Simulation summary

orthorhombic RuCo2Cu2Al5 (space group Amm2)
functional: GGA-PBEsol
net moment: 0.0 μB per atom

monoclinic In4Ga4PSb7 (space group Pm), Ge_Ga defect (site 1 of 4), substituted fraction x = 1/8
functional: PET-OMat-S (machine-learned potential)
substitution energy: 0.7 eV

orthorhombic TiV5Ag8 (space group Amm2)
functional: r2SCAN meta-GGA
remark: doubtful
density: 8.346 g/cm³
mean distance to the nearest neighbour: 2.756 Å
lattice constant a: 4.618 Å
lattice constant b: 4.618 Å
lattice constant c: 21.75 Å
mean distance from Ti to its 14 nearest neighbours: 2.947 Å

tetragonal Mg2AuSn(110) slab (space group P4/mmm), 11.5 Å thin film
functional: GGA-PBEsol
remark: doubtful
density of states within about 0.2 eV of the Fermi level: 0.413 states/eV per atom

monoclinic K2CaSnO4 (space group P2/m), Cl_O defect (next to 1 Ca and 2 Sn), substituted fraction x = 1/16
functional: r2SCAN meta-GGA
lattice constant a: 5.915 Å
lattice constant b: 3.434 Å
lattice constant c: 6.554 Å
change in volume per atom: 6.378 %

trigonal InGa5S6 (space group P3m1)
functional: DFT-LDA
calculated widest gap near the Fermi level: 1.136 eV
calculated gap between filled and empty levels: 1.136 eV

MgCdZn4S6 (space group R3), Ga substituting for Cd, 1 in 4
functional: r2SCAN+D4
remark: doubtful: the moment doesn't fit the electron count, so bands are partly filled on this k-mesh
net spin moment of the cell: 0.750 μB
largest spin moment on one atom: 0.212 μB

hexagonal GdPdAl(10-10) slab (space group P-62m), 6.2 Å thin film
functional: PBEsol+SOC
remark: doubtful
density of states within about 0.2 eV of the Fermi level: 1.174 states/eV per atom

trigonal Mg3ZnAl3Ge2 (space group P31m), neutral V_Al defect, relative to the pure elements, supercell of 27 atoms
functional: DFT-LDA
remark: doubtful: it includes the strain energy of another functional's geometry
defect formation energy: 0.5 eV

trigonal PdAuIn2(10-10) slab (space group P-3m1), 10.9 Å thin film
functional: r2SCAN meta-GGA
surface energy: 0.8 J/m²

tetragonal Li4NpO5 (space group I4/m), neutral V_Li defect, periodic cell with 30 atoms
functional: EV93
net spin moment of the cell: 1.998 μB
largest spin moment on one atom: 0.920 μB

tetragonal RuPdGa2(110) slab (space group P4/mmm), 4.3 Å thin film
functional: r2SCAN+SOC
surface energy: 1.6 J/m²

orthorhombic Hf2TaZr3GaBi2 (space group Amm2)
functional: GGA-PBEsol
volume: 21 Å³ per atom

tetragonal MgNiN(110) slab (space group P4/mmm), 11.0 Å thin film
functional: HSE06 hybrid DFT
remark: doubtful
work function: 4.1 eV

rhombohedral Au5Sn (space group R32), Ga_Au defect (next to 9 Au and 3 Sn), substituted fraction x = 1/20
functional: HSE06 hybrid DFT
remark: doubtful
substitution energy: -0.1 eV

CaPd2GaGe (space group P4/nmm)
functional: r2SCAN meta-GGA
density of states within about 0.4 eV of the Fermi level: 0.501 states/eV per atom